Computed values

| Formula | System | Functional | Result |
|---|---|---|---|
| gaseous Sc(triaz)3 | triaz: 1,3-diisopropyltriazenido | PBE0-D3(BJ) | dipole moment 0.00 D; HOMO energy -6.14 eV; calculated HOMO-LUMO gap 4.90 eV; zero-point energy 1608.9 kJ/mol; standard entropy at 298 K 880 J/(mol K); harmonic wavenumber of the strongest infrared band 1398 cm-1 |
| gaseous GeEt3Cl | name: chlorotriethylgermane | ωB97M-V without VV10//ωB97X-D3(BJ) | dipole moment 2.81 D |